AM05 predicts that MnB4 in Pnnm (+1.5% uniaxial strain along [100]) has a magnetization M of 0.10 μB/atom.
PET-MAD-S 1.6 (machine-learned potential) predicts that Ta3Pb in I-42m has a compression modulus of 138 GPa.
HSE06 gives Hf2TiVO8 in C2/m, monoclinic a magnetization M of 0.08 μB/atom.
PET-OMat-S (machine-learned potential) predicts that WV3O8 in Cmmm (remark: without LO-TO splitting) has a highest optical phonon frequency at Γ of 745 1/cm.